Simulation summary

Task: estimate the DFT-PBEsol result for Pd on Al's site at the 1/2⟨110⟩ edge dislocation in Al (Fm-3m) (Burgers vector 1/2⟨110⟩, line along ⟨112⟩, glide plane (111), one defect per 9.8 Å of line).
Answer: nearest-neighbor distance of Pd at the dislocation core 2.62 angstrom, Löwdin Q(Pd), core site 0.50 e, distance r from the core center, most stable site 3.6 angstrom and excess Voronoi volume of the lowest-energy site, evaluated in the undecorated dislocation core -2.0 %